First-principles data

formula  symmetry  case  experiment  method  remark  bulk modulus [GPa]
Bi2Ni2Pd2Zr3P2  Pm  -  -  PET-OMat-S (machine-learned potential)  -  107
Ir2PdCu3Fe6  P4/mmm  -  -  PET-OMat-S (machine-learned potential)  -  155
ZrSe2  R-3m  -  -  r2SCAN+D3(BJ)  -  33
Au2SiSe3  Cc  -  -  r²SCAN  -  19
CoF3  Pm-3m  -  -  r²SCAN  doubtful  118
Hg3CdSe2Te2  Cmm2  -  -  PET-MAD-S 1.6+D3(BJ) (machine-learned potential)  -  44
YbPd5Al2  I4/mmm  -  -  SevenNet-0 (machine-learned potential)  -  126
In2Cu2NiAuZr2  P-4m2  -  -  GGA-PBEsol  -  142
Pt7Au2  P-31m  same cell size and shape as Ru2Pt7  -  GGA-PBEsol  -  342
C10H10Cl2ZnN6O2  P-1  -  -  rVV10  -  23
Sc2RuNi  P4/mmm  -  -  PET-OMat-S (machine-learned potential)  -  118
HgPb5Se6  C2/m  -  -  GFN1-xTB (tight binding)  -  88
Ge4SnSe2Te3  R-3m  -  -  PET-OMat-S (machine-learned potential)  -  45
Ba2GaO3Br  P4/nmm  -  -  GGA-PBEsol  doubtful: the cell is unstable against strain in DFT  44
Ag3P  Pm-3m  -  -  HSE06  -  46
MoBO4  I-4  -  -  PET-OMat-S (machine-learned potential)  doubtful: it relaxed to a cell whose proportions differ from the given one's by over 8%  18
Bi2Cu3KRb2  R-3m  -  -  MACE-MPA-0 (machine-learned potential)  -  19
CdRuNi2C  P4/mmm  -  -  MACE-MPA-0 (machine-learned potential)  -  158
4H-Ge  P63/mmc  -  Ge (Fd-3m): bulk modulus = 77 GPa (experimental reference value)  Tersoff (force field)  -  76
TiWMoCo  Imm2  -  -  PET-OMat-S (machine-learned potential)  -  203
Cr3Se4  P-1  -  -  PET-OMat-S (machine-learned potential)  doubtful  52
chalcopyrite TlAgTe2  -  same cell size and shape as AgInTe2  -  GGA-PBEsol  -  48
Ge7C  P-43m  -  -  GFN1-xTB (tight binding)  -  84
AgScO2  P63/mmc  same cell size and shape as LuAgO2  -  GGA-PBEsol  -  79
MoMg3O6  R3  -  -  r²SCAN  -  156
Fe5V  Cmmm  -  -  PET-OMat-S (machine-learned potential)  -  160
Cr2Fe  Fmmm  -  -  PET-OMat-S (machine-learned potential)  -  166
Ga3Ni2Mn  P4/mmm  same cell size and shape as MnNi2Al3  -  r²SCAN  -  145
RbLi2YCl6  R-3  on the lattice of RbLi2BiCl6  -  GGA-PBEsol  -  14
BaS  P63/mmc  -  BaS (Fm-3m): bulk modulus = 55.1 GPa (powder, isothermal, pressure derivative assumed 5.5, static compression)  r²SCAN  -  43
Cs2Rb2KCuP2  R-3m  -  -  MACE-MPA-0 (machine-learned potential)  -  15
Mn13Fe3  Amm2  -  -  MEAM (force field)  -  141